DFT results

Formula; Symmetry; Case; Theory; Remark; Formation energy [eV]
W₂Ir₅Pt intermetallic; Amm2; neutral V_Pt, relative to the pure elements, supercell of 32 atoms; DFT (PBEsol); -; 2.24
ordered HfSe₁.₅Te₀.₅; P2/m; neutral Te_Se (site 3 of 3), relative to the pure elements, supercell of 24 atoms; rVV10; -; 0.85
niobium osmium antimonide NbOsSb; F4̄3m; neutral Os_Sb, relative to the pure elements, supercell of 24 atoms; HSE06 hybrid DFT; doubtful: it includes the strain energy of another functional's geometry; 4.47
Au₃GaAl₂ intermetallic; P2₁/m; neutral Ga_Al (8-fold site), relative to the pure elements, supercell of 24 atoms; SevenNet-l3i5 (machine-learned potential); -; 0.42
yttrium hafnium nitride Y₂HfN₃; I4/mmm; neutral V_N (next to 4 Hf and 2 Y), relative to the pure elements, supercell of 30 atoms; PET-OMAD-S (machine-learned potential); -; 4.03
Ge5Si7; Pm; neutral Ge vacancy (site 2 of 5), 24-atom cell, Si-rich; r2SCAN meta-GGA; -; 3.08
ordered Cd₀.₂₅Zn₀.₇₅Se; Pmm2; neutral V_Zn (site 1 of 2), relative to the pure elements, supercell of 32 atoms; DFT (PBEsol); -; 3.21
Pb4Cd3S5Te2; P1; neutral Te-on-Pb antisite (site 2 of 4), 28-atom cell, from the pure elements; MACE-MPA-0 (machine-learned potential); -; 1.32
V2Pt3; I4/mmm; neutral B interstitial, 25-atom cell, Pt-rich; r2SCAN meta-GGA; -; 1.02
lithium chromium chloride Li₅CrCl₈; Cmmm; neutral Cr_Li (site 2 of 2), relative to the pure elements, supercell of 28 atoms; PET-OMat-S (machine-learned potential); -; 3.13
strontium magnesium nitride SrMg₂N₂; P4mm; neutral Liᵢ, relative to the pure elements, supercell of 30 atoms; PBEsol+D3; doubtful: it includes the strain energy of another functional's geometry; 0.40
Sc₄CoPd₂Zn intermetallic; R3̄m; neutral V_Co, relative to the pure elements, supercell of 32 atoms; HSE06 hybrid DFT; doubtful: it includes the strain energy of another functional's geometry; 0.49
zirconium titanium ruthenium nitride Zr₂TiRuN₄; P2₁/m; neutral V_N (next to 3 Ti and 3 Zr), relative to the pure elements, supercell of 32 atoms; HSE06 hybrid DFT; doubtful: it includes the strain energy of another functional's geometry; 3.36
silver bismuth tungsten oxide AgBiW₂O₈; C2/m; neutral Wᵢ, relative to the pure elements, supercell of 24 atoms; mBEEF; doubtful: it includes the strain energy of another functional's geometry; 4.87
Cd4HgTe5; I-4m2; neutral Cd vacancy (site 2 of 2), 30-atom cell, from the pure elements; optB88-vdW; doubtful: it includes the strain energy of another functional's geometry; 2.00
Y₄SiSe₃; I4/mmm; neutral Si_Se (site 2 of 2), relative to the pure elements, supercell of 32 atoms; PET-OMat-S (machine-learned potential); -; 1.76
ordered Sn₀.₁₂₅Ge₀.₃₁₂₅Si₀.₅₆₂₅; P1; neutral V_Si (site 2 of 9), relative to the pure elements, supercell of 32 atoms; vdW-DF-C09; doubtful: it includes the strain energy of another functional's geometry; 1.31
Sn₂TeSe₆; -; neutral Sn_Se (next to 1 Sn and 2 Te) in a sheet, relative to the pure elements, supercell of 27 atoms; PET-OMat-S (machine-learned potential); -; 0.74
yttrium scandium selenide Y₄ScSe₇; Cm; neutral Sc_Y (site 3 of 4), relative to the pure elements, supercell of 36 atoms; r²SCAN+D3(BJ)-ATM; doubtful: it includes the strain energy of another functional's geometry; 1.03
cesium rubidium gold phosphide CsRbAuP; Amm2; neutral Au_Cs, relative to the pure elements, supercell of 32 atoms; r2SCAN meta-GGA; -; 0.54
TaW₆Al intermetallic; P4/mmm; neutral W_Ta, relative to the pure elements, supercell of 32 atoms; PET-OMat-S (machine-learned potential); -; 0.17
In3Se2S; P3m1; neutral In vacancy (site 1 of 6), 36-atom cell, from the pure elements; r²SCAN+D3(BJ)-ATM; -; 3.24
RuNi6Cu; P4/mmm; neutral Ni-on-Ru antisite, 32-atom cell, from the pure elements; DFT (PBEsol); -; -0.30
CdZnTe2; R3m; neutral Te vacancy (site 4 of 8), 48-atom cell, from the pure elements; PBEsol+D3(BJ); doubtful: it includes the strain energy of another functional's geometry; 2.57
SrAg₂SnS₃Se; P1; neutral Sᵢ, relative to the pure elements, supercell of 32 atoms; HSE06 hybrid DFT; doubtful: it includes the strain energy of another functional's geometry; 1.07
Ta3Mo5; Cmmm; neutral Mo-on-Ta antisite (site 1 of 2), 32-atom cell, Mo-rich; vdW-DF2; doubtful: it includes the strain energy of another functional's geometry; -0.13
CoPd₂Ni₂ intermetallic; I4/mmm; neutral Hᵢ, relative to the pure elements, supercell of 25 atoms; MACE-MPA-0 (machine-learned potential); -; -0.15
CaPdIn; P31m; neutral N interstitial, 27-atom cell, from the pure elements; DFT (PBEsol); -; 0.47
Ta3WRu2; P4/mmm; neutral Ta vacancy (8-fold site), 24-atom cell, from the pure elements; r2SCAN meta-GGA; -; 1.64
Zr₂NbCN₂; I4/mmm; neutral V_Nb, relative to the pure elements, supercell of 30 atoms; r²SCAN+SOC; doubtful: it includes the strain energy of another functional's geometry; 3.08
Mg2HgZn3S6; Cm; neutral S vacancy (next to 1 Hg, 2 Mg and 1 Zn), 36-atom cell, from the pure elements; PET-OMat-S (machine-learned potential); -; 2.11
potassium manganese chloride K₄MnCl₆; Im3̄m; neutral V_Cl, relative to the pure elements, supercell of 44 atoms; DFT (PBEsol); -; 4.02